Calculated properties

Compound; Case; Functional; Minimum Mo–F bond length [angstrom]; Longest Mo–F bond [angstrom]; Mo–oxo bond length [angstrom]; Mo–O_OH distance [angstrom]; d(Mo–OH2) [angstrom]
aqueous [MoOF3(OH)(H2O)] complex; distorted octahedral, singlet; B3LYP-D4/C-PCM with no outer waters; 1.889; 1.902; 1.664; 1.853; 2.375